Calculated properties

r²SCAN gives the Sb_{Si} defect in zircon-type ZrSiO₄ (remark: this charge state isn't settled) a Q_Bader(Sb), q = -3 of 1.34 e.